Simulation summary

According to r²SCAN+rVV10, Fe2NbSb in Fm-3m has an enthalpy of formation of 0.05 eV/atom.